crystal; symmetry; system; method; remark; result
single Cu adatom at a close-packed step on the Pt(100) surface; -; -; r2SCAN+rVV10; "this method missed its lab check on barriers; the program warned about an electronic state"; "upper-terrace diffusion barrier (hopping) 0.821 eV; barrier to adatom hopping along the ascending step edge, on the lower terrace side 0.589 eV; energy barrier for an adatom at the upper step edge to hop down to the lower terrace 0.904 eV; Ehrlich–Schwoebel barrier for hopping (step-descent saddle energy minus terrace saddle energy) 0.129 eV; step-edge exchange barrier for downward transport, referenced to the adatom at the upper edge 1.141 eV; Ehrlich–Schwöbel barrier via atomic exchange (saddle-point energy at the step minus that on the terrace) 0.366 eV"
amorphous oxide with a metal composition of In:Ga:Zn = 3:2:1; -; "O atom (bonded to 2 In and 2 Ga; 3.69 Å from the defect) at interstitial H (charge -1; as H on metal; nearest metals In at 1.8 Å, In at 1.9 Å, Ga at 2.9 Å, Ga at 3.0 Å and Ga at 3.1 Å)"; r²SCAN; "not checked against measurements; a learned potential made the glass; usually not the lowest form at this charge; includes a lasting rearrangement of the glass; without the cell's charged background, about 0.2 eV higher per unit of positive charge; with the core hole its sign may differ"; "O 1s binding energy shift without final-state effects, relative to the O average in the defect-free film -0.13 eV; O 1s binding energy shift in the initial-state approximation, relative to the same atom without the defect 0.02 eV"
a free-standing (011) film of 6 cation layers cut from polar orthorhombic (Pca21) ZrO2; -; polar axis c, 1×2 cell, with 1 × (O²⁻ added on the positive face and O²⁻ taken off on the negative face) per 76 Å² cell; r2SCAN+rVV10; "not checked against measurements; the bare film is only metastable"; "energy change relative to the bare film per pair of surface charges added (negative = favorable) -2.186 eV; shift in bulk-based ionization potential from the bare-slab value (averaged over both surfaces) -0.25 eV"
Al diffusion along the symmetric tilt grain boundary of hcp Ru with boundary plane (11-22) and tilt axis [1-100]; -; -; RPBE; the same calculation in r2SCAN missed its lab check; "substitutional Al energy relative to the most stable Al site there 0.00 eV; energy of substitutional Al paired with an Ru-site vacancy, relative to the lowest-energy Al state there 2.01 eV"
Al/Cu-terminated θ-CuAl2(101) slab with adsorbed CO; -; 1.41 nm² surface supercell; r2SCAN+rVV10//rev-vdW-DF2; "not checked against measurements; at best metastable in rev-vdW-DF2; a forced packing, past saturation"; ΔE_ads per adsorbate (mean, 15.6 nm^-2, negative = exothermic) -0.59 eV
amorphous oxide with a metal composition of In:Ga:Zn = 1:1:2; -; "O atom (neighbours Ga at 1.77 Å (which has 4 O), Zn at 1.92 Å (3 O), Zn at 2.01 Å (3 O); 2.58 Å from the defect) at interstitial H (charge -1; as H on metal; nearest metals Zn at 1.7 Å, Zn at 1.8 Å, Zn at 2.8 Å, Zn at 3.0 Å and In at 3.0 Å)"; r²SCAN; "not checked against measurements; a learned potential made the glass; usually not the lowest form at this charge; without the cell's charged background, about 0.2 eV higher per unit of positive charge; with the core hole its sign may differ"; "O 1s binding energy shift without final-state effects, relative to the O average in the defect-free film -1.04 eV; O 1s binding energy shift in the initial-state approximation, relative to the same atom without the defect -0.88 eV"
non-crystalline Ga-Zn oxide of metal composition Ga:Zn = 1:5; -; Zn atom (bonded to 5 O at 1.99 to 2.14 Å), defect-free quenched configuration #5; HSE06 on r2SCAN geometries; "such values missed their lab check; a learned potential made the glass"; ⁶⁷Zn quadrupole coupling constant (C_Q) 19.1 MHz
MgO in the rock-salt structure with Be occupying 8 of the 16 Mg sites in the cell; -; lowest-energy arrangement found, stress-free relaxation, SG I41/a, pseudocubic axes chosen so a ≤ b ≤ c, single domain at 0 K with strain fixed; GGA-PBEsol; "the same calculation in r2SCAN+rVV10 missed its lab check; the rock-salt cell is probably only metastable; the rock-salt cell is far from its ideal form; r2SCAN+rVV10 misses the rise in permittivity seen in real (Be,Mg)O films"; "directionally averaged static relative permittivity εr 8.65; εa(0) 8.29; static κ along the b axis 8.83; c-axis static κ 8.83"
Cu; Fm-3m; Co-Mn pair (Co on Cu's site and Mn on Cu's site), 108-site supercell, 2.56 Å apart, on lattice sites 2.53 Å apart, sharing 4 host neighbours, parallel moments; r²SCAN; "not checked against measurements; a lower filling of the d orbitals may be missing"; energy of the antiparallel-moment state relative to this magnetic state 0.050 eV
monoclinic hafnium oxide; P21/c; tin substitutional on hafnium complexed with a tantalum substitutional on hafnium, total magnetic moment 1 μB for q = -2 and 2 μB for q = -3; HSE; the pair isn't bound at some charges; "mass-weighted structural difference ΔQ = (Σ mi ΔR_i²)^½ between charge states -2 and -3 1.73 amu^½ Å; maximum atomic displacement between charge states -2 and -3 0.09 Å"
InAlP2; P-4m2; Ba on Al's site; HSE; "a charge may not be stable; not checked against measurements"; "(2+/0) CTL above the VBM 0.11 eV; (2+/0) CTL below the CBM 2.15 eV"
titanium monosilicide; Pnma; chromium diffusion by exchange with a vacancy, substituting for Ti, with an Ti vacancy partner, cell setting b < c < a; optB86b-vdW on r2SCAN geometries; the same calculation in r2SCAN missed its lab check; activation energy for diffusion with a frozen-in vacancy concentration 2.84 eV